First-principles data

methylated amorphous SiO2 (a model of SiOCH), with 2.8 Si-CH3 and 1.4 OH per nm², carrying the product of O-H* + Ru(C6H6)(chd) → O-Ru(C6H6)(chd·H)*, H2 adsorbed, 1.45 nm² cell, gas at 10 Pa | transition-state theory on rev-vdW-DF2//r2SCAN+rVV10 (remark: not checked against measurements; one patch of a glass that a learned potential made; the slab may have a lower form) | log10 θeq of the intact molecule at 250 °C, neglecting reactions -7.8